| Crystal | Case | Method | Distance from the sheet's mid-plane [Å] | Bader charge of S [e] | Magnetic moment in the PAW sphere of S [μB] | Shortest distance from the guest S to the sheet's N [Å] | Largest displacement of an atom of the sheet [Å] | Net spin moment [μB] |
|---|---|---|---|---|---|---|---|---|
| one S atom on free-standing monolayer h-BN with a four-atom hole (one N and its three neighbours) whose 6 rim atoms each carry one H | where the atom lands | r2SCAN+rVV10 | 1.95 | -0.26 | 0.00 | 1.86 | 0.58 | 0.00 |